Computed values

SrRuO3 (space group C2/m), at 300 K
functional: r²SCAN
50% thermal conductivity accumulation frequency at 100 nm grain size: 116 cm⁻¹
90% thermal conductivity accumulation frequency at 100 nm grain size: 282 cm⁻¹

MgCuP (space group Pnma), at 300 K
functional: r²SCAN
50% thermal conductivity accumulation frequency at 100 nm grain size: 65 cm⁻¹
90% thermal conductivity accumulation frequency at 100 nm grain size: 240 cm⁻¹

PbSb2Te4 (space group R-3m), at 300 K
functional: r2SCAN+rVV10
50% thermal conductivity accumulation frequency at 100 nm grain size: 39 cm⁻¹
90% thermal conductivity accumulation frequency at 100 nm grain size: 105 cm⁻¹

monoclinic La2MnTiS6 (space group P21/c), at 300 kelvin
functional: r²SCAN
50% thermal conductivity accumulation frequency at 100 nm grain size: 50 cm⁻¹
90% thermal conductivity accumulation frequency at 100 nm grain size: 174 cm⁻¹

K2ZnSi2O6 (space group C2221), at 600 K
functional: r²SCAN
50% thermal conductivity accumulation frequency at 100 nm grain size: 77 cm⁻¹
90% thermal conductivity accumulation frequency at 100 nm grain size: 685 cm⁻¹

orthorhombic YOF (space group Pnma), at 600 kelvin
functional: r²SCAN
50% thermal conductivity accumulation frequency at 100 nm grain size: 110 cm⁻¹
90% thermal conductivity accumulation frequency at 100 nm grain size: 283 cm⁻¹

MgSeO3 (space group Pnma), at 300 K
functional: r²SCAN
50% thermal conductivity accumulation frequency at 100 nm grain size: 96 cm⁻¹
90% thermal conductivity accumulation frequency at 100 nm grain size: 248 cm⁻¹

Li2CuO2 (space group Immm), at 600 K
functional: r²SCAN
50% thermal conductivity accumulation frequency at 100 nm grain size: 142 cm⁻¹
90% thermal conductivity accumulation frequency at 100 nm grain size: 330 cm⁻¹